DFT results

formula  symmetry  functional  remark  heat of formation [eV/atom]
hexagonal SnAu$_{2}$Ba$_{2}$As  P-6m2  hybrid DFT (HSE06)  doubtful: it includes the strain energy of another functional's geometry  -0.9